DFT results

Q: What does HSE06 on r²SCAN geometries give for Pb-doped InGaZnO4 (R3m, 25% of Ga sites substituted, 3.1×10²¹ cm⁻³) (crystalline, separate Ga and Zn layers, periodic dopants (q = 0), undoped r2SCAN cell, w/o SOC) (remark: not checked against measurements; its carriers are neither clearly free nor bound)?
A: The computed mean energy of the majority-spin Pb s level in the gap (above the valence band edge) is 2.47 eV, the computed bottom of the majority-spin Pb s level in the gap (above the valence band edge) is 2.29 eV, the computed top of the majority-spin Pb s level in the gap (above the valence band edge) is 2.71 eV, the filling of the majority-spin Pb s level in the gap is 96 % and the share on Pb of the majority-spin Pb s level in the gap is 38 %.